DFT results

When the etch step (*O)SiF3 + COF2(g) → *OCOF + SiF4(g) (COF2 breaking the last Si-O back bond; once the site has reacted with 2 HF) on α-cristobalite SiO2(101) with 4.9 F per nm² (1.63 nm² cell) is calculated with HSE06-D3(BJ)//r2SCAN+rVV10 with a ωB97M-V cluster correction (remark: not checked against measurements; a better way to the gas may need less), the desorption energy of the gaseous product is 0.28 eV.